Calculations on TiSnP2I2 (Pm) with PBE+D3(BJ) yield an average Ti-site bond length (8 nearest neighbors) of 2.788 Å.